crystal & system & theory & dipole moment [D] & E(HOMO) [eV] & calculated ε_LUMO − ε_HOMO [eV] & zero-point correction [kJ mol⁻¹] & standard-state entropy at 298 K [J/(mol K)] & strongest IR band position (harmonic) [1/cm] \\
\hline
gaseous Co(iPr-amd)2 & iPr-amd: N,N'-diisopropylacetamidinato & PBE0-D3(BJ) & 0.09 & -5.37 & 5.04 & 1279.2 & 772 & 1573 \\